Simulation summary

The (110) surface of CuAu2Te4 [C2/m] (7.9 Å film) was studied in BEEF-vdW, where its work function φ equals 5.09 eV.
AuCu2NiSn2(100) [C2/m, No. 12] (film thickness 19.5 Å) was studied in r2SCAN+rVV10, where its work function φ equals 4.63 eV.
Within GGA-PBEsol, the (10-10) surface of InTeS2 [R-3m] (10.9 Å film) (remark: doubtful) is found to have a work function φ of 5.14 eV.
Within BEEF-vdW, a (100) film of Al2Ba3GeSi (approximately 11 Å thick, indexed in the unit cell of the ordered structure) is found to have a work function φ of 3.21 eV.
As2CuU(100) [P4/nmm, No. 129] (film thickness 7.8 Å) was studied in DFT-LDA, where its work function φ equals 4.40 eV.
Within HISS, the (001) surface of NbMn4P2 [P42/mnm] (7.2 Å film) is found to have a work function φ of 3.97 eV.
The (100) surface of NiAg2Cu4 [I4mm] (6.9 Å film) was studied in HSE06 hybrid DFT (remark: doubtful: the cells may differ in a second way, such as a distortion that only some of them made, so their differences needn't come from the stated change), where its work function φ equals 4.08 eV.
Within GGA-PBEsol, a (110) film of LaCu2SnSb (about 9 Å thick ({100} on the underlying tetragonal axes)) is found to have a work function φ of 3.92 eV.
In4RhSc5(101) [P4/mmm, No. 123] (film thickness 12.5 Å) was studied in HSE06 hybrid DFT (remark: doubtful), where its work function φ equals 3.36 eV.
Within HSE06 hybrid DFT, a sheet of NiS3SnTi [P21/m, No. 11] (number of layers: 1) (remark: doubtful) is found to have a work function φ of 3.91 eV.
The (110) surface of B2 RhGa [Pm-3m] (4.2 Å film) was studied in GAM, where its work function φ equals 4.58 eV.
Within HSE06 hybrid DFT, the (001) surface of In5Sn2 [C2/m] (14.7 Å film) is found to have a work function φ of 4.05 eV.
Pt4Rh(110) [I4/m, No. 87] (film thickness 13.1 Å) was studied in SOGGA, where its work function φ equals 5.28 eV.
Within HSE06 hybrid DFT, a (10-11) film of AlB2 (about 10 Å thick, with In for the outermost Al) (remark: doubtful) is found to have a work function φ of 3.20 eV.
NbPRu(010) [Pnma, No. 62] (film thickness 3.7 Å) was studied in WC, where its work function φ equals 4.29 eV.
Au6RhZr2(001) [C2/m, No. 12] (film thickness 6.2 Å) was studied in vdW-DF2, where its work function φ equals 4.74 eV.
A (11-20) film of SrAl (about 9 Å thick, with In for the outermost Al) was studied in BEEF-vdW, where its work function φ equals 3.51 eV.
The (010) surface of FeIr3Zn2 [Cmmm] (12.7 Å film) was studied in r2SCAN meta-GGA, where its work function φ equals 5.06 eV.
Al5Ni4Ti(110) [P4/mmm, No. 123] (film thickness 8.0 Å) was studied in DFT-LDA, where its work function φ equals 4.64 eV.
A neutral vacancy on the selenium sublattice (site 5 of 5) in a sheet of Se10Sn4Ti (cell size N_atoms = 30) was studied in GGA-PBEsol, where its work function φ equals 5.13 eV.
Within vdW-DF-cx, the (100) surface of CuSbSe [Pmn21] (9.6 Å film) is found to have a work function φ of 4.59 eV.
Ag2BaSn2(100) [I4/mmm, No. 139] (film thickness 4.8 Å) was studied in r2SCAN+SOC, where its work function φ equals 3.60 eV.
Within r2SCAN meta-GGA, a (110) film of TiRu2Ge (about 8 Å thick, with Sn for the outermost Ge) is found to have a work function φ of 4.30 eV.
Within r2SCAN+rVV10, Co3Mn4Rh(100) [I4/mmm, No. 139] (film thickness 6.1 Å) is found to have a work function φ of 4.44 eV.
NbSi6Ti2(001) [C222, No. 21] (film thickness 13.1 Å) was studied in r2SCAN meta-GGA, where its work function φ equals 3.81 eV.
The (11-20) surface of NiCu3 [P-6m2] (7.5 Å film) was studied in HSE06 hybrid DFT (remark: doubtful), where its work function φ equals 4.22 eV.
Within r2SCAN+SOC, a sheet of TaMoS2Se2 (remark: doubtful) is found to have a work function φ of 5.99 eV.
Within r2SCAN meta-GGA, Ga3IrY2(10-10) [P63/mmc, No. 194] (film thickness 14.1 Å) is found to have a work function φ of 3.10 eV.
The (10-10) surface of Y3Sb2S [P-3m1] (3.6 Å film) was studied in HSE06 hybrid DFT, where its work function φ equals 4.15 eV.
Ag2Au6Ge(110) [Cmmm, No. 65] (film thickness 13.8 Å) was studied in GGA-PBEsol, where its work function φ equals 5.00 eV.
Within r2SCAN meta-GGA, CTe2Y4(001) [C2/m, No. 12] (film thickness 14.6 Å) is found to have a work function φ of 2.73 eV.
A (100) film of GeLaTa (approximately 8 Å thick, indexed in the unit cell of the ordered structure) was studied in GGA-PBEsol, where its work function φ equals 3.36 eV.